Computed values

* defect pyrochlore sodium antimonate: DFT (r2SCAN) electronic permittivity by r2SCAN 3.19
* HfMoO4 (P2_1/c): r²SCAN+U volume 11.9 Å³/atom
* ZrSeF2 (Pnma): r²SCAN+rVV10 formation energy -3.06 eV/atom
* Ta2MoO7 (P1): r²SCAN+U+rVV10 formation energy -2.81 eV/atom